Computed values

| Compound | Symmetry | System | Functional | Remark | Result |
|---|---|---|---|---|---|
| tetragonal AlFe₅V₄ (110) | P4/mmm | 6.0 Å film | DFT (r2SCAN) | doubtful | nearest-neighbor distance averaged over all atoms 2.466 Å; distance between the top and bottom atomic planes of the slab 4.510 Å; smallest interatomic separation 2.436 Å |
| VZn2CdGa3 | C2/m | - | r²SCAN+SOC | - | V/N 17 Å³ per atom |
| rhombohedral Cu₅Mo | R3̄c | neutral V_Cu center (next to 10 Cu and 2 Mo), 36-atom cell, Cu-rich | PET-OMAD-S (machine-learned potential) | - | ΔEf 1.1 eV |
| orthorhombic CrHfSi | Pnma | Ta_Hf center, 1 in 8 | MS1 | - | density of states N(E) averaged over approximately EF ± 0.4 eV 0.527 states/eV per atom |
| calcium hexafluorotitanate | - | (001) film, about 8 Å thick | hybrid DFT (HSE06) | - | conduction band minimum below the vacuum level 4.2 eV |
| Y2ScN3 | Immm | (010) surface, 7.1 Å film | DFT (r2SCAN) | - | specific surface energy 1.2 J m-2 |
| tetragonal MnLaGe | P4/nmm | neutral V_Mn center, 24-atom cell | HSEsol | doubtful: the result may owe much to the strain of another method's geometry | density of states N(E) averaged over approximately EF ± 0.4 eV 0.551 states/eV per atom; spin polarization near the Fermi level -20.68 % |
| monoclinic AlAu₃Pd | C2/m | neutral V_Pd center, 30-atom cell, from the pure elements | OFR2 | doubtful: it includes the strain energy of another functional's geometry | ΔEf 1.4 eV |
| hexagonal Al₃AgSc₃Ge₂ (101̄0) | P6̄2m | 5.8 Å film | DFT (LDA) | - | density of states N(E) averaged over approximately EF ± 0.2 eV 0.330 states/eV per atom |
| trigonal Sr₂RaS₃ (101̄0) | P3̄m1 | 11.3 Å film | hybrid DFT (HSE06) | - | calculated VBM–CBM gap 1.4 eV |
| monoclinic Bi₂Se₃O₁₀ | C2/c | Ni_Se center (3-fold site), 1 in 6 | DD-RSH-CAM | doubtful | calculated largest Eg near the Fermi energy 2.909 eV |
| trigonal In₄Cu₃Ni₅ | P3m1 | Pt_Cu center (next to 5 In and 9 Ni), 1 in 9 | GAM | - | density of states N(E) averaged over approximately EF ± 0.4 eV 0.575 states/eV per atom |
| monoclinic In₃YLa₂Te₆ | C2/m | neutral Te_In center (site 1 of 2), 36-atom cell, from the pure elements | DFT (PBEsol) | - | ΔEf 1.0 eV |
| monoclinic Ga₂Mn₂Sc₂C | C2/m | - | DFT (PBEsol) | - | min. optical phonon freq. at Γ (imag. as negative) 129.1 cm⁻¹ |
| trigonal Li₆NCl₃ (112̄0) | P3̄m1 | 5.4 Å film | hybrid DFT (HSE06) | - | calculated VBM–CBM gap 2.6 eV |
| 2H-copper aluminum oxide | P6₃/mmc | Ag_Al center, 1 in 8 | hybrid DFT (HSE06) | doubtful: the run may have ended in a false, metastable or unconverged electronic or spin state | calculated largest Eg near the Fermi energy 2.223 eV; calculated highest occupied to lowest unoccupied eigenvalue gap 0.000 eV; cell spin magnetic moment 0.500 Bohr magnetons; highest spin moment of any atom 0.209 Bohr magnetons |